HSE06-D3(BJ)//r2SCAN+rVV10 gives the etch step Cl2(g) → Cl (on a further Si) + Cl (on the site's own Si and its neighbour Si), with the surface's Si-Si parted (the first reaction of Cl2 near the Si-H end group's bond of (*Si)2(*SiH)SiH) on Si(100)-(2×1), with one H on each dimer atom (1.18 nm² cell) (remark: r2SCAN+rVV10 missed its lab check on barriers; another bond may react more easily) an activation barrier (from the adsorbed state) of 0.56 eV, a transition-state energy (relative to the separated reactants) of 0.27 eV, a reverse barrier of 1.84 eV and an overall barrier (largest rise from any state to a later one) of 0.56 eV. HSE06-D3(BJ)//r2SCAN+rVV10 gives the etch step (*O)3Si(OCH3) + H2O(g) → (*O)2Si(OCH3)(OH) + *OH (H2O breaking the Si-O back bond) on hydroxylated (101) face of α-cristobalite (SiO₂) bearing 4.9 Q³ silanols per nm² (1.63 nm² surface cell) (remark: r2SCAN+rVV10 missed its lab check on barriers) an activation barrier (from the adsorbed state) of 1.89 eV, a transition-state energy (relative to the separated reactants) of 1.19 eV and a reverse barrier of 0.54 eV.